DFT results

| Crystal | Space group | Case | Functional | Remark | Result |
|---|---|---|---|---|---|
| Sm2SCl4 | C2/c | - | r²SCAN | - | first moment of the normalized samarium partial phonon density of states 107 cm-1; first moment of the normalized sulfur partial phonon density of states 250 cm-1; first moment of the normalized chlorine partial phonon density of states 164 cm-1 |
| barium gadolinium palladium oxide (BaGd₂PdO₅) | P4/mbm | - | r²SCAN | - | ΔHf -2.90 eV atom⁻¹ |
| BaFeRhO6 | P312 | - | r2SCAN+U | without LO-TO splitting | highest Γ-point phonon frequency 660 cm-1 |
| orthorhombic Fe₃B | Pnma | - | GGA-PBEsol | - | transport e-ph coupling strength of minority-spin electrons 0.74 |
| lanthanum oxide (LaO₂) | P1̄ | - | r²SCAN | - | one-dimensional rms displacement of La atoms at 0 K 0.034 Å; one-dimensional rms displacement of O atoms at 0 K 0.066 Å |
| LaTiSbO6 | P312 | - | r²SCAN | - | mean force-constant self-term for La 138 N/m; mean force-constant self-term for Ti 337 N/m; mean force-constant self-term for Sb 598 N/m; mean force-constant self-term for O 208 N/m |
| celsian-type BaAl₂Ge₂O₈ | - | - | r²SCAN | - | static εr 7.5 |
| copper titanium oxide (Cu₂Ti₃O₈) | C2/m | - | r²SCAN | - | mean force-constant self-term for Cu 158 N/m; mean force-constant self-term for Ti 316 N/m; mean force-constant self-term for O 209 N/m |
| rhombohedral perovskite CsGeI₃ | - | - | r2SCAN+rVV10 | has imaginary modes | most negative phonon frequency -8 cm-1; highest phonon frequency ω_max 171 cm-1; maximum longitudinal phonon frequency at the Gamma point 169 cm-1 |
| chromium vanadium sulfide (Cr₂VS₄) | C2/m | - | r²SCAN | - | phonon free energy Fph(50 K) 47 meV atom⁻¹; phonon free energy Fph(100 K) 45 meV atom⁻¹; phonon free energy Fph(200 K) 35 meV atom⁻¹; phonon free energy Fph(298 K) 15 meV atom⁻¹; phonon free energy Fph(600 K) -86 meV atom⁻¹; phonon free energy Fph(1000 K) -279 meV atom⁻¹ |
| Ca₃AsBr₃ | Pm3̄m | - | r2SCAN+rVV10 | - | specific heat at constant volume at 298 K 0.385 J g⁻¹ K⁻¹ |
| strontium nickel cobalt fluoride (SrNiCo₂F₈) | P2/m | - | r2SCAN+U | has imaginary modes; without LO-TO splitting | highest Γ-point phonon frequency 501 cm-1 |
| GaAlN2 | Pmc21 | - | r²SCAN | - | largest ωLO among the polar modes 848 cm-1 |
| gallium telluride (Ga₂Te₅) | Cc | - | r2SCAN and r2SCAN+rVV10 | - | largest ωLO among the polar modes 250 cm-1 |
| actinium protactinium sulfide (AcPaS₄) | P4/mmm | 300 K | r2SCAN+rVV10 | - | phonon frequency below which 50% of the heat is carried 47 cm-1; phonon frequency below which 90% of the heat is carried 196 cm-1 |
| GdNiSb | F-43m | - | r²SCAN | - | first moment of the normalized gadolinium partial phonon density of states 120 cm-1; first moment of the normalized nickel partial phonon density of states 146 cm-1; first moment of the normalized antimony partial phonon density of states 133 cm-1 |
| TmOI | P4/nmm | - | r2SCAN and r2SCAN+rVV10 | - | static εr 12.2 |
| beta2-Na₂ThF₆ | - | electrons as charge carriers | r2SCAN+SOC | The electrons are so heavy that they may hop rather than move in bands, which the calculation assumes | Seebeck coefficient at 900 K and a carrier concentration of 1e+18 cm⁻³ -884 μV/K; Seebeck coefficient at 900 K and a carrier concentration of 1e+19 cm⁻³ -686 μV/K; Seebeck coefficient at 900 K and a carrier concentration of 1e+20 cm⁻³ -487 μV/K; Seebeck coefficient at 900 K and a carrier concentration of 1e+21 cm⁻³ -288 μV/K |
| nickel palladium oxide (Ni₃PdO₆) | R3 | - | r2SCAN+U | - | DOS-weighted average phonon frequency ωav 394 cm-1; Debye temperature from the mean phonon frequency 756 K; largest gap in the phonon spectrum 43 cm-1; zero-point energy 73.3 meV atom⁻¹; specific heat at constant volume at 298 K 0.483 J g⁻¹ K⁻¹ |
| Sc₂SeS₂ | Immm | 600 K | r²SCAN | - | 50% thermal conductivity accumulation frequency at 100 nm grain size 99 cm-1; 90% thermal conductivity accumulation frequency at 100 nm grain size 213 cm-1 |
| full-Heusler Co₂TiGe | - | - | r²SCAN | - | first moment of the normalized cobalt partial phonon density of states 198 cm-1; first moment of the normalized titanium partial phonon density of states 260 cm-1; first moment of the normalized germanium partial phonon density of states 191 cm-1 |
| monoclinic MgWO₄ | - | electrons as charge carriers | r2SCAN+SOC | - | Seebeck coefficient at 900 K and a carrier concentration of 1e+18 cm⁻³ -814 μV/K; Seebeck coefficient at 900 K and a carrier concentration of 1e+19 cm⁻³ -615 μV/K; Seebeck coefficient at 900 K and a carrier concentration of 1e+20 cm⁻³ -418 μV/K; Seebeck coefficient at 900 K and a carrier concentration of 1e+21 cm⁻³ -225 μV/K |
| double perovskite Sr₂TbRuO₆ | - | 600 K | r²SCAN | - | phonon thermal conductivity 1.8 W/(m·K); monoisotopic lattice thermal conductivity 1.8 W/(m·K); lattice thermal conductivity κL for 100 nm grains 1.6 W/(m·K); phononic thermal diffusivity 0.62 mm²/s; constant-volume volumetric heat capacity ρc_v 2.84 MJ/(m³ K); specific-heat-weighted anharmonic phonon linewidth in percent of frequency 6.5 |
| LaIr2B2 | Fddd | - | r²SCAN | - | dω/dP of the highest-frequency phonon 6.8 cm-1/GPa; mode Grüneisen parameter of the highest-frequency phonon 1.69; lowest mode Grüneisen constant from 50 cm-1 upwards 0.66; bulk modulus 196 GPa |
| MgTi2O5 | Cmcm | at 600 K | r²SCAN | - | 100 × F_cubic/F_harmonic at classical thermal displacements 21; four-phonon percentage of the total scattering rate of heat-carrying phonons 33; coherence contribution to lattice thermal conductivity in percent 32 |
| BaSbAsO₆ | P312 | - | r²SCAN | - | Raman shift of the strongest line 700 cm-1; integrated intensity of the strongest Raman line as a percentage of the total 76; scattering efficiency of the strongest Raman line 220 ×10⁻⁹ per cm per sr; total Raman scattering efficiency 280 ×10⁻⁹ per cm per sr; ⟨ε∞⟩ 3.29 |
| Al2Ge2O7 | C2/c | Ge 3d core level, reference: germanium, in space group 227 | r²SCAN | - | core-electron binding energy (CEBE) measured from the VB top 28.84 eV; binding energy shift ΔEB -0.52 eV; initial-state CLS -1.97 eV; final-state contribution to the core-level shift 1.45 eV |
| lithium beryllium hydride (Li₂BeH₄) | P2₁/c | p-type carriers | r2SCAN+SOC | - | Seebeck coefficient at 300 K and a carrier concentration of 1e+18 cm⁻³ 635 μV/K; Seebeck coefficient at 300 K and a carrier concentration of 1e+19 cm⁻³ 438 μV/K; Seebeck coefficient at 300 K and a carrier concentration of 1e+20 cm⁻³ 258 μV/K; Seebeck coefficient at 300 K and a carrier concentration of 1e+21 cm⁻³ 117 μV/K |
| double perovskite NaLaMgTeO₆ | - | p-type carriers | HSE06+SOC | - | Seebeck coefficient at 600 K and a carrier concentration of 1e+18 cm⁻³ 798 μV/K; Seebeck coefficient at 600 K and a carrier concentration of 1e+19 cm⁻³ 600 μV/K; Seebeck coefficient at 600 K and a carrier concentration of 1e+20 cm⁻³ 403 μV/K; Seebeck coefficient at 600 K and a carrier concentration of 1e+21 cm⁻³ 212 μV/K |
| calcium lead oxide (Ca₂PbO₄) | Pbam | - | r²SCAN | - | RMS atomic displacement (O, a axis, 298 K) 0.080 Å; r.m.s. amplitude of vibration of oxygen parallel to the b axis at 298 K 0.087 Å; rms thermal displacement of O atoms parallel to c at 298 K 0.081 Å |
| barium tin oxide (BaSn₂O₃) | C2 | - | r²SCAN | - | high-frequency dielectric constant ε∞ 4.98; ionic part of the relative permittivity 8.25; index of refraction 2.23; Δn 0.039; electronic zero-frequency reflectivity R(0) 0.145; electronic dipole polarizability 17.4 Å³ per formula unit |
| silver aluminum telluride (AgAlTe₂) | I4̄2d | electrons as charge carriers | PBEsol on HSE06 bands+SOC | - | all-valley density-of-states mass m_DOS at 300 K 0.14 m₀; 300 K effective density of states of the band 0.14 ×10¹⁹ per cm³; modeled Seebeck coefficient at a carrier concentration of 1 × 10¹⁸ cm⁻³ and 300 K -220 μV/K; PF_max (model, 300 K) 11 μW/(cm K²); high-frequency dielectric constant ε∞ 7.60; total dielectric constant (electronic + ionic) 9.4 |